With SG4, we obtain for RhIr$_2$Ta$_3$Zr$_6$ in Cmmm, orthorhombic (+2.25% biaxial strain in the (100) plane, other dimensions held) a theoretical bandgap energy of 0.0 eV.

With LDA, we obtain for VCa$_2$AsO$_7$ in Cm, monoclinic (+0.5% uniaxial strain along [100]) a theoretical bandgap energy of 3.5 eV.

Calculations on Ag$_2$LaMg in R$\bar{3}$m, rhombohedral with MACE-MPA-0 (machine-learned potential) yield a stiffness matrix element C44 of 25.66 GPa, a polycrystalline Poisson's ratio ν (Hill average) of 0.329, an aggregate compressional wave velocity V$_P$ of 3.528 km s⁻¹, an isotropic aggregate V$_S$ of 1.781 km s⁻¹ and a Debye temperature from elastic constants of 204.4 K.

With HSE06, we obtain for Al$_4$CuPt in R$\bar{3}$m, rhombohedral an E$_{form}$ of -0.6 eV atom⁻¹.

With HSE06, we obtain for Ac$_4$N$_2$Te$_3$ in C2/m, monoclinic an E$_{form}$ of -1.7 eV atom⁻¹.

Calculations on CuInBi in P63mc (on the lattice of AuInBi) with r²SCAN yield a density of states within about 0.2 eV of the Fermi energy of 0.494 states/eV per atom.

With GGA-PBEsol, we obtain for BaMnAs in P4/nmm (remark: without LO-TO splitting) a top zone-centre optical mode of 297 cm⁻¹.

With vdW-DF3-opt2, we obtain for ScLaNa$_2$SeS$_3$ in Pm, monoclinic (+2% biaxial strain in the (010) plane) a strain energy E$_s$ of 5.064 meV atom⁻¹ and a mean in-plane stress (negative in compression) of 1.739 GPa.